First-principles data

Calculations on Cs2KInCl6 (Fm-3m) with r²SCAN+rVV10 yield a net moment of 0.00 μB per atom.

With HSE06, we obtain for Cs<sub>2</sub>F<sub>6</sub>InNa (Fm-3m) a net moment of 0.00 μB per atom.

With r²SCAN+rVV10, we obtain for Cl<sub>6</sub>Li<sub>2</sub>Ti (P-31m) a net moment of 0.00 μB per atom.

Calculations on BaIr<sub>2</sub>Si<sub>2</sub> (I4/mmm) with PBEsol yield a net moment of 0.00 μB per atom.

With r²SCAN, we obtain for InBi (P4/nmm) a net moment of 0.00 μB per atom.

With r²SCAN, we obtain for N<sub>3</sub>Nd<sub>3</sub>OSr (P4/mmm) (remark: 4f moments left out) a net moment of 0.00 μB per atom.

With r²SCAN+rVV10, we obtain for SrCu2GeSe4 (I222) a net moment of 0.00 μB per atom.

Calculations on BaPb<sub>4</sub>Se<sub>5</sub> (I4/mmm) with r²SCAN+rVV10 yield a net moment of 0.00 μB per atom.

Calculations on K<sub>2</sub>PdPt (P-4m2) with optB86b-vdW yield a net moment of 0.00 μB per atom.

Calculations on Cu<sub>2</sub>HgLu<sub>2</sub>Se<sub>5</sub> (R3m) with HSE06 yield a net moment of 0.00 μB per atom.

With r²SCAN, we obtain for BiC<sub>2</sub>LiO<sub>6</sub> (Pmc2<sub>1</sub>) a net moment of 0.00 μB per atom.

With rev-vdW-DF2, we obtain for PbTeO3 (P21/c) a net moment of 0.00 μB per atom.